Calculated properties

Compound	Symmetry	System	Method	Result
TiMoC	P3m1	-2.4% biaxial strain in the (10-10) plane	GGA-PBE	average DOS within approximately ±0.2 eV of the Fermi level 0.581 states/eV per atom; average Fermi velocity 2.400 10⁵ m/s; energy difference ΔE with respect to the unstrained lattice 17.39 meV/atom; avg. in-plane stress (+ = tension) -9.715 GPa
Co₁₁Rh	Pmm2, no. 25	(100) plane strained biaxially by +4.5%	GGA-PBEsol	unit cell dimension a 2.422 Å; unit cell dimension b 12.52 Å; cell parameter along the c axis 4.482 Å; theoretical density 9.181 g/cc; avg. NN distance rNN 2.422 Å; shortest Rh nearest-neighbour distance 2.422 Å